We ran PBE+D3(BJ) on rhombohedral CdSnS2 (R3m) (+0.75% uniaxial strain along [1-100]) and found that its volume per atom is 26.9 Å3/atom.